DFT results

1. Sr2PdCu [P21/m]: r²SCAN bulk modulus B_0 35 GPa
2. titanite-type CaAlTaO5: r²SCAN bulk modulus B_0 121 GPa
3. SrNdAlO4 [I4mm]: r²SCAN bulk modulus B_0 166 GPa
4. CsSmMnSe3 [Cmcm]: r2SCAN+rVV10 bulk modulus B_0 27 GPa